{"formula": "two-atom system of uncharged Re and Ir in free space", "case": "lowest state found, impact parameter b = 0, vs. Ecm", "xc": "scalar-relativistic PBE0", "remark": "not checked against measurements; lacks spin-orbit coupling, which matters here", "r_min at 1 eV [angstrom]": 1.776, "r_min at 3 eV [angstrom]": 1.717, "r_min at 10 eV [angstrom]": 1.597, "r_min at 30 eV [angstrom]": 1.432, "r_min at 100 eV [angstrom]": 1.211}